DFT results

[DFT-HSE06] orthorhombic Al4NP2Bi (space group Pmm2), cell parameters taken from Ga4NP2Bi: calculated Eg = 0.00 eV
[DFT-HSE06] CuAgAl2Se2Te2 (space group P1): calculated Eg = 2.07 eV
[rMS-RPBEl] tetragonal TiPtHg (space group P4/nmm), +2.4% [100]/[001] shear strain: calculated Eg = 0.00 eV
[M05] 6H hexagonal perovskite Ba3SrTa2O9: calculated Eg = 6.92 eV
[DFT-HSE06] tetragonal LaCu5F8 (space group I-4m2): calculated Eg = 3.07 eV
[M06-SX] tetragonal In3PSb2 (space group I-4m2): calculated Eg = 0.36 eV
[vdW-DF-C09] Hf2TiAlC4 (space group Pmmm): calculated Eg = 0.00 eV
[HLE16] tetragonal Na2LiGaI4 (space group I4/mmm): calculated Eg = 3.04 eV
[DFT-PBEsol] triclinic In2GaAlSb3As (space group P1), +2% (001) biaxial strain, out-of-plane dimension fixed: calculated Eg = 0.00 eV
[DFT-HSE06] Rb2NaInI4 (space group P2/m): calculated Eg = 3.47 eV
[DFT-PBEsol] cubic Pb2AlNbO6 (space group Fm-3m): calculated Eg = 2.50 eV
[v2-sregTM] orthorhombic ZrHfN2 (space group Pmmn): calculated Eg = 0.00 eV
[MN12-SX] cubic K2Te (space group Fm-3m): calculated Eg = 2.21 eV
[DFT-HSE06] monoclinic Ag2Al5 (space group C2/m): calculated Eg = 0.00 eV
[optB88-vdW] rhombohedral BiZnAsO (space group R-3m) (remark: doubtful: the gap is so narrow that the bands may be crossed or inverted): calculated Eg = 0.10 eV
[vdW-DF3-opt1] trigonal Mg2Hg2Se3Te (space group P3m1), +2% (0001) biaxial strain: calculated Eg = 0.00 eV
[evGW0@PBEsol] orthorhombic La2SeSCl2 (space group Pmn21): calculated Eg = 3.06 eV
[DFT-HSE06] tetragonal Ta2WRu2 (space group I4mm): calculated Eg = 0.00 eV
[DD-r2SCANH+SOC] Sr2ScNbO6 (space group Fm-3m): calculated Eg = 5.12 eV
[DFT-HSE06] rhombohedral La2RuSe (space group R-3m): calculated Eg = 0.00 eV
[HSE06+D3(BJ)] SiGeS4 (space group P21): calculated Eg = 3.57 eV
[HISS] trigonal SnGe3Se4 (space group P3m1): calculated Eg = 0.47 eV
[DFT (LDA)] O1-NiO2, +1.6% strain applied along the [1-100] axis (remark: doubtful: it relaxed to a cell whose proportions differ from the given one's by over 8%): calculated Eg = 0.60 eV
[DFT-HSE06] rhombohedral CuTlO2 (space group R-3m) (remark: doubtful): calculated Eg = 0.31 eV